amorphous InGaZnO4, Zn atom (neighbours O at 1.86, 2.07 and 2.10 Å; H at 1.59 Å; nearest metal Ga at 2.72 Å; 1.59 Å from the defect) at interstitial H (charge -1; as H on metal; nearest metals Zn at 1.6 Å, Zn at 1.7 Å, Ga at 2.5 Å, Ga at 2.8 Å and In at 3.5 Å) | HSE06 ΔSCF on r²SCAN geometries (remark: not checked against measurements; a learned potential made the glass; usually not the lowest form at this charge; includes a lasting rearrangement of the glass; without the cell's charged background, about 0.2 eV higher per unit of positive charge) | Zn 2p binding energy relative to the average for zinc in the defect-free film 0.49 eV